Calculated properties

We ran r2SCAN on HSE06 geometries on Ag on Zn's site next to Mg on Zn's site in wurtzite ZnO in P63mc (charge 0, spin 1/2, about C1 symmetry, nucleus: Zn with 4 O at 1.96 to 1.99 Å, 3.06 Å from the atom with the most spin) and found that its quadrupole coupling constant of ⁶⁷Zn is 6.43 MHz and its Voronoi spin population of the atom is 0.006 electrons.
We ran HSE06 hybrid DFT on the complex formed by yttrium incorporated on the aluminum sublattice and zinc incorporated on the aluminum sublattice in alpha-alumina in R3̄c (charge +2, spin 3/2, about C1 symmetry, nucleus: Zn with 4 O at 1.88 to 2.05 Å, part of the defect, 2.49 Å from the atom with the most spin) (remark: the ground state is unsure) and found that its quadrupole coupling constant of ⁶⁷Zn is 34.5 MHz, its quadrupole asymmetry parameter is 0.17, its Voronoi spin population of the atom is 0.020 electrons, its l = 0 projected spin population in the atom's PAW sphere is -0.007 electrons, its l = 1 component of the spin population in the atom's PAW sphere is -0.010 electrons and its d contribution to the site's PAW-sphere spin magnetisation is 0.036 electrons.